## hawleyite (cadmium sulphide), F(S)
DFT-r2SCAN results
distance from the F atom to its nearest neighbour, Cd (charge +1): 2.37 Å
displacement of the F atom from the lattice site (charge +1): 0.48 Å